First-principles data

Fe4Hf5Ge in P4/mmm by PBEsol+DMFT -> largest lasting moment of a d shell in the paramagnet 0.230 μB, largest instantaneous moment of a d shell 1.683 μB, mass enhancement of the quasiparticles 1.231
MoLi2Te4 in I-42m, at p = 1 GPa by PBEsol+DMFT -> largest lasting moment of a d shell in the paramagnet 0.000 μB, largest instantaneous moment of a d shell 1.779 μB
SnMnTl2Te4 in I-42m, biaxial ε∥ = -1%, (001) plane by PBEsol+DMFT -> largest lasting moment of a d shell in the paramagnet 4.800 μB, largest instantaneous moment of a d shell 4.821 μB
RbRhS2 in R3m, on the lattice of CsRhS2 by PBEsol+DMFT -> largest lasting moment of a d shell in the paramagnet 0.040 μB, largest instantaneous moment of a d shell 1.163 μB
AlTiO3 in Pnma by PBEsol+DMFT -> largest lasting moment of a d shell in the paramagnet 0.972 μB, largest instantaneous moment of a d shell 1.320 μB
Fe2ZnSe4 in C2/m by PBEsol+DMFT -> largest lasting moment of a d shell in the paramagnet 0.930 μB, largest instantaneous moment of a d shell 1.913 μB, mass enhancement of the quasiparticles 1.977
VZr2HfN4 in Cm, -1.5% strain applied along the [100] axis by PBEsol+DMFT -> largest lasting moment of a d shell in the paramagnet 1.879 μB, largest instantaneous moment of a d shell 2.393 μB
Rh3Ni4 in C2/m by PBEsol+DMFT -> largest lasting moment of a d shell in the paramagnet 0.239 μB, largest instantaneous moment of a d shell 1.272 μB, mass enhancement of the quasiparticles 1.623
NiPd2CuFe4 in P4/mmm by PBEsol+DMFT -> largest lasting moment of a d shell in the paramagnet 2.446 μB, largest instantaneous moment of a d shell 2.701 μB
Ti2P in Pnma by PBEsol+DMFT -> largest lasting moment of a d shell in the paramagnet 0.210 μB, largest instantaneous moment of a d shell 1.647 μB, mass enhancement of the quasiparticles 1.203
CoRh4Zr5 in P4/mmm by PBEsol+DMFT -> largest lasting moment of a d shell in the paramagnet 0.482 μB, largest instantaneous moment of a d shell 1.494 μB, mass enhancement of the quasiparticles 1.206
CoTaTe2 in P21/c, at p = 6 GPa by PBEsol+DMFT -> largest lasting moment of a d shell in the paramagnet 0.210 μB, largest instantaneous moment of a d shell 1.401 μB, mass enhancement of the quasiparticles 1.241
Mn2Cu2TeO6 in C2/m by PBEsol+DMFT (remark: not the ground state) -> largest lasting moment of a d shell in the paramagnet 3.913 μB, largest instantaneous moment of a d shell 3.983 μB
CoZn in Pmmn, on the lattice of PdZn by PBEsol+DMFT -> largest lasting moment of a d shell in the paramagnet 1.190 μB, largest instantaneous moment of a d shell 1.687 μB, mass enhancement of the quasiparticles 4.464
Ti5Si in R32, at p = 7.5 GPa by PBEsol+DMFT -> largest lasting moment of a d shell in the paramagnet 0.170 μB, largest instantaneous moment of a d shell 1.664 μB, mass enhancement of the quasiparticles 1.188
alpha-Cr, +6.75% shear deformation between [001] and [110] by PBEsol+DMFT -> largest lasting moment of a d shell in the paramagnet 0.054 μB, largest instantaneous moment of a d shell 1.926 μB, mass enhancement of the quasiparticles 1.232
CrCl3 in Pm-3m, lattice fixed to that of MoCl3 by PBEsol+DMFT -> largest lasting moment of a d shell in the paramagnet 3.031 μB, largest instantaneous moment of a d shell 3.181 μB
Mn4TiTaB2 in Amm2 by PBEsol+DMFT -> largest lasting moment of a d shell in the paramagnet 0.404 μB, largest instantaneous moment of a d shell 1.960 μB, mass enhancement of the quasiparticles 1.437
ZrV2C2 in Immm, on the lattice of ZrNb2C2 by PBEsol+DMFT -> largest lasting moment of a d shell in the paramagnet 0.177 μB, largest instantaneous moment of a d shell 1.799 μB, mass enhancement of the quasiparticles 1.230
MoTa2Se4Te2 in P3m1 by PBEsol+DMFT -> largest lasting moment of a d shell in the paramagnet 0.120 μB, largest instantaneous moment of a d shell 1.775 μB, mass enhancement of the quasiparticles 1.014
TiMnAgS4 in Imma, biaxial ε∥ = -3%, (001) plane by PBEsol+DMFT -> largest lasting moment of a d shell in the paramagnet 3.832 μB, largest instantaneous moment of a d shell 3.959 μB
gamma′-Co3Al by PBEsol+DMFT -> largest lasting moment of a d shell in the paramagnet 0.560 μB, largest instantaneous moment of a d shell 1.504 μB, mass enhancement of the quasiparticles 1.972
MnS2 in R-3m by PBEsol+DMFT -> largest lasting moment of a d shell in the paramagnet 3.149 μB, largest instantaneous moment of a d shell 3.384 μB
FeCo3Zn4 in P4/mmm by PBEsol+DMFT -> largest lasting moment of a d shell in the paramagnet 1.972 μB, largest instantaneous moment of a d shell 2.372 μB
Nb3B2 in P4/mbm, +1% strain applied along the [110] axis by PBEsol+DMFT -> largest lasting moment of a d shell in the paramagnet 0.051 μB, largest instantaneous moment of a d shell 1.692 μB, mass enhancement of the quasiparticles 1.069
GaFeMo2N in P4/mmm, lattice fixed to that of Cr2FeGaN by PBEsol+DMFT (remark: doubtful: a control may not isolate what it is meant to, or may not be quite as described) -> largest lasting moment of a d shell in the paramagnet 1.309 μB, largest instantaneous moment of a d shell 2.034 μB
Pd2SmLiP2 in P-3m1, -1.2% strain applied along the [1-100] axis by PBEsol+DMFT -> largest lasting moment of a d shell in the paramagnet 0.021 μB, largest instantaneous moment of a d shell 0.761 μB, mass enhancement of the quasiparticles 1.018
Al3CuPtRu in Pmm2 by PBEsol+DMFT -> largest lasting moment of a d shell in the paramagnet 0.632 μB, largest instantaneous moment of a d shell 1.616 μB, mass enhancement of the quasiparticles 1.456
SnCrCs4Br12 in R-3m by PBEsol+DMFT -> largest lasting moment of a d shell in the paramagnet 2.353 μB, largest instantaneous moment of a d shell 2.721 μB
C10H12Br2CuN4O2 in P-1, at p = 1 GPa by PBEsol+DMFT -> largest lasting moment of a d shell in the paramagnet 0.106 μB, largest instantaneous moment of a d shell 0.422 μB, mass enhancement of the quasiparticles 1.064
Ni8Pd2CoMn in P-1, biaxial ε∥ = +0.8%, (001) plane by PBEsol+DMFT -> largest lasting moment of a d shell in the paramagnet 3.785 μB, largest instantaneous moment of a d shell 3.900 μB
NiAu8In5 in Amm2 by PBEsol+DMFT -> largest lasting moment of a d shell in the paramagnet 0.165 μB, largest instantaneous moment of a d shell 0.980 μB, mass enhancement of the quasiparticles 1.182